Computed values

When Cd substituting for Ga next to Mn substituting for Ga in wurtzite gallium(III) nitride [P6<sub>3</sub>mc, No. 186] (ground-state structure at each charge state q) is calculated with HSE06 (remark: not checked against measurements), the (+1/0) charge transition level above the VBM at -1.5% hydrostatic volume change is 0.904 eV, the (+1/0) charge transition level above the VBM at +1.5% hydrostatic volume change is 0.871 eV, the (+1/0) charge transition level above the VBM at -2% biaxial strain in the (001) plane is 0.947 eV, the (+1/0) charge transition level above the VBM at +2% biaxial strain in the (001) plane is 0.698 eV, the Fermi level above E<sub>V</sub> at which the stable charge state changes between +1 and 0, for the lowest-energy defect orientation at -1% strain under uniaxial stress along [100] is 0.830 eV and the Fermi level above E<sub>V</sub> at which the stable charge state changes between +1 and 0, for the lowest-energy defect orientation at +1% strain under uniaxial stress along [100] is 0.805 eV.